Ga2Al3 [Immm], neutral Al-on-Ga antisite, 35-atom cell, Al-rich by DFT-LDA -> E_f 0.02 eV